LDA (VWN) predicts that tungsten tetraboride (WB4) in #71 ((001)-plane biaxial strain: +1.5%) has a calculated band gap of 0.00 eV.